| Formula | System | Theory | Remark | Dopant solution energy (bixbyite Gd₂O₃ consumed, monoclinic HfO₂ formed) [eV per Gd] |
|---|---|---|---|---|
| free-standing (001) slab of monoclinic (P21/c) Hf₀.₅Zr₀.₅O₂ with 6 cation layers | Hf/Zr planar ordering, 2×1 surface supercell, bare, 2 Gd_Hf and 1 V_O per 53 Å² cell, dopants in the central layers | r²SCAN+rVV10 | not checked against measurements | 0.467 |